DFT results

Q: What does HSE06 give for a substitutional Cu impurity at the Ni site in hexagonal Ni3In (P63/mmc, No. 194) (1/18 substitution)?
A: The D(E) averaged from about 0.4 eV below to about 0.4 eV above EF is 0.330 states/eV per atom, the spin polarisation near the Fermi level is -23.84 % and the largest local magnetic moment (spin contribution) is 0.740 μ_B.

Q: What does HISS give for Hf substituting for Ca in CaSi2 (I41/amd) (1 in 10)?
A: The D(E) averaged from about 0.4 eV below to about 0.4 eV above EF is 0.216 states/eV per atom.

Q: What does MS-B86bl give for orthorhombic CrSCl (Pmmn, No. 59)?
A: The largest local magnetic moment (spin contribution) is 2.995 μ_B.

Task: estimate the LDA result for a (11-20)-oriented surface of trigonal Hf2Ni3CuAl2 (P3m1, No. 156) (10.2 Å thick film) (remark: doubtful: it includes the strain energy of another functional's geometry).
Answer: surface energy per unit area 2.4 J m⁻²